Computed values

With LDA + Landauer transport, we obtain for the D022 Al3Nb(112) / 7.3 O atoms per nm² / D022 Al3Nb(112) junction (layers listed bottom to top, parallel close-packed rows, the two electrodes aligned) (remark: the same calculation in r2SCAN missed its lab check on sharp joins of pure metals; an idealized interface; sensitive to the cell, as the crystal has few channels; its magnetic state is unsure) a specific resistance (resistance × area) of 11.1 fΩ m², a mean reflection coefficient for electrons of 54.7 % and a G/A (Landauer) of 0.04909 ×10¹⁵ S/m². Calculations on Al/Ir-terminated IrAl(110): AlH₂(N(CH₃)₂)* -> AlH₂* + N(CH₃)₂* with optB88-vdW//rev-vdW-DF2 (remark: the same calculation in rev-vdW-DF2 missed its lab check; a bond is so stretched that an adsorbate may be little more than its pieces) yield an ETS − EIS, with the adsorbed reactant as initial state of 0.93 eV. Calculations on the gas-phase reaction WEt5 → WHEt4 + C2H4 with PBE0-D3(BJ) (remark: not checked against measurements) yield a reaction enthalpy ΔHr at T = 298 K of 102.4 kJ/mol and an entropy of reaction at 298 K and 1 bar of 153 J/(mol K). With PBEsol, we obtain for non-crystalline Ir₂₀Si₈₀ (formed by rapid cooling of the melt) (remark: not fully relaxed; a learned potential made the glass) a dens. of 6.25 g/cm3. With r²SCAN with HSE06 band edges, we obtain for substitutional I on the C site in 3C-SiC (remark: a further charge may be stable) a q_max (stable charge states) of 3 e and a lowest stable charge state of 0.00 e. With HSE06, we obtain for interstitial C in β-Si₃N₄ (overall spin moment 1 μB when the defect charge is +1, 2 μB when it is 0, metastable arrangement when it is 0) (remark: from an extrapolated curve; such barriers missed their lab check, and real ones can be far lower) a height of the crossing point above the initial-state minimum in the configuration coordinate diagram, electron capture at q = +1 of 0.01 eV. Calculations on one H atom captured in an O vacancy in a-InSnZnO_x (In:Sn:Zn = 3:1:2) (defect charge state 0, H environment: 3 bonded Zn (1.75, 1.75, 1.95 Å), nearest O (2.80 Å)) with r2SCAN (remark: a learned potential made the glass) yield a Bader charge of H of -0.48 e. With r²SCAN+rVV10, we obtain for the reaction Si-H* + Ti(OiPr)4 → Si-Ti(OiPr)3* + iPrOH (ligand exchange on a hydrogen-ended surface) on Si₀.₅Ge₀.₅(100)-(2×1):H surface (one H per dimer atom) (cell cross-section 1.22 nm² parallel to the surface) (remark: not checked against measurements; one random arrangement of the alloy) an energetic span of the reaction path, desorption included (largest rise from any state to a later one) of 1.25 eV.